[r²SCAN+rVV10] freestanding (100)-oriented antipolar Pbca HfO₂ thin film with a thickness of 6 cation layers, indices for (a, b, c) = (10.0, 5.2, 5.0) Å, 2 NH₃(ads) per 26 Å² on each side (remark: not checked against measurements): specific surface energy (mean of both faces, relative to the crystal and free NH3 at 0 K) = 0.56 J/m2, total energy referenced to the bulk monoclinic (P21/c) crystal and isolated NH₃ molecules at T = 0 K = 176.5 meV per cation
[harmonic transition-state theory on optB88-vdW//rev-vdW-DF2] elementary step CCHCHCC* + * → CCHCHC* + C* on Ir(100) (remark: the same calculation in rev-vdW-DF2 missed its lab check on barriers): base-10 logarithm of the forward reaction rate constant in s⁻¹ at 200 °C = -1.6, base-10 logarithm of the forward reaction rate constant in s⁻¹ at 300 °C = 1.1, base-10 logarithm of the forward reaction rate constant in s⁻¹ at 400 °C = 3.0, log10 of the reverse rate constant in s⁻¹ at 300 °C, per site at unit coverages = -2.5
[r²SCAN+rVV10] α-cristobalite SiO2(101) with 4.9 single silanols per nm², gain peak (mostly the N-H stretch of NH bonded to Hf and N) in the infrared difference spectrum (after less before, reacting groups only, field normal to the surface, 20 cm-1 line width) of the step O-HfCl3* + Me2NNH2 → O-HfCl2(NHNMe2)* + HCl (earlier: HfCl4 binds at O-H and loses Cl as HCl), 1.6 nm² cell (remark: such values missed their lab check in r2SCAN+rVV10; the product may have lower forms): harmonic wavenumber = 3491 cm⁻¹
[DD-r²SCAN] wurtzite aluminium nitride, C replacing Al (C_{Al}), M_tot = 0 μ_B at q = +1, M_tot = 1 μ_B at q = 0 (remark: such values missed their lab check): vertical defect-to-conduction-band transition energy, initial charge 0 = 3.81 eV, vertical emission energy for radiative hole capture at charge state 0 = 2.84 eV